Calculated properties

When a two-dimensional structure of Ti2PSe2 is calculated with DFT-LDA (remark: doubtful), the E_vac − EF is 5.56 eV.
When a two-dimensional structure of GaInSSe2 (two layers, parallel, Se over In) is calculated with r2SCAN+D3(BJ) (remark: doubtful: the k-mesh, or the interpolation on it, may be too coarse), the E_vac − EF is 4.00 eV.
When a sheet of CoSe (two layers, parallel, Se over a hollow) is calculated with DFT-LDA, the E_vac − EF is 4.34 eV.
We ran HSE06+D3(BJ) on a two-dimensional structure of Ni2AsSe2 and found that its E_vac − EF is 5.45 eV.